Simulation summary

* Sc2AlSi2 (P4/mbm), (201) surface: DFT-r2SCAN surface formation energy 1.37 J/m²
* WO2 (P6_3/mmc, no. 194): HSE06+D3 net magnetic moment μ 0.00 μB/atom